DFT results

With PBEsol ΔSCF on r²SCAN+rVV10 geometries, we obtain for a surface Co atom (bonded to 7 Si, and to Ti of the adsorbate; 0.6 Å below the adsorbate-free surface's top heavy atom) beside reacted TiI4 (split into I3Ti (on Co and Si) and I (on Co and Si)) on uncovered (111) face of CoSi2 with a terminal silicon–cobalt–silicon trilayer (θ = 0.91 nm⁻²) (remark: its lab check passed, but had no case like this; its calibration, in a metal, may not carry over; other products may be lower) a Co 2p3/2 core-level binding energy relative to EF (calibrated against one experimental peak) of 778.48 eV.
With PBEsol ΔSCF on r²SCAN+rVV10 geometries, we obtain for a surface Co atom (bonded to 9 Co, and to I of the adsorbate; level with the adsorbate-free surface's top heavy atom; one of 7 alike) beside intact adsorbed HfI4 on bare Co(0001) (coverage 1.19 per nm²) (remark: its lab check passed, but had no case like this; its calibration, in a metal, may not carry over; about the mean of a spin-split line) a Co 2p3/2 core-level binding energy relative to EF (calibrated against one experimental peak) of 778.13 eV.